Computed values

Formula; System; Theory; Integrated spin density summed over all Ge sites [electrons]; Integrated spin density summed over all H sites [electrons]; Integrated spin density summed over all Si sites [electrons]
zinc-blende SiGe; H_i–V_Si, atomically ordered alloy, nearly Cs-symmetric defect with q = 0 and S = 1/2; DD-PBE0 on HSE06 geometries; 0.64; 0.04; 0.32